Crystal & Symmetry & System & Functional & Remark & Surface energy per unit area [J m⁻²] \\
\hline
hexagonal In₈Co & P6̄2m & (101̄0) surface plane, 20.2 Å thin film & DFT (PBEsol) & - & 0.6 \\
MgPd5Al4 & P4/mmm & (101) surface, 8.9 Å film & DFT (PBEsol) & - & 1.9 \\
Sc8Ta & I4/mmm & (001) surface, 9.0 Å film & DFT (PBEsol) & - & 1.3 \\
monoclinic Zn₁₂CoMg & C2/m & (1 0 0) surface plane, 10.4 Å thin film & DFT (PBEsol) & - & 1.3 \\
tetragonal ordered Hf₀.₈Zr₀.₂Co & P4/mmm & (1 0 1) surface plane, 9.2 Å thin film & DFT (PBEsol) & - & 2.5 \\
tetragonal Rb₂TeO₂F₄ & I4/m & (1 0 1) surface plane, 20.4 Å thin film & r²SCAN+D4 & - & 0.2 \\
monoclinic ordered Ga₀.₅Al₀.₅N & Cm & (0 1 0) surface plane, 4.7 Å thin film & SevenNet-l3i5 (machine-learned potential) & - & 2.0 \\
orthorhombic Cd₂MgS₃ & Immm & (0 0 1) surface plane, 11.3 Å thin film & MACE-MPA-0 (machine-learned potential) & - & 0.5 \\
tetragonal AlTaY & P4/nmm & (1 0 0) surface plane, 8.1 Å thin film & PET-OMAD-S (machine-learned potential) & - & 1.6 \\
orthorhombic In₃Ir & Pnma & (0 1 0) surface plane, 4.2 Å thin film & HSE06 hybrid DFT & doubtful: it includes the strain energy of another functional's geometry & 1.0 \\
MgBeZnTe3 & P3m1 & (11-20) surface, 4.2 Å film & MACE-MPA-0 (machine-learned potential) & - & 0.2 \\
orthorhombic GaAsO₄ & C222₁ & (1 1 0) surface plane, 15.0 Å thin film & r2SCAN meta-GGA & - & 0.8 \\